Compound  Symmetry  Functional  Theoretical smallest direct gap [eV]
orthorhombic ordered GaP0.8Sb0.2  Imm2  M06-SX  1.452
zinc-blende beryllium monosulfide  F-43m  PBE0  7.585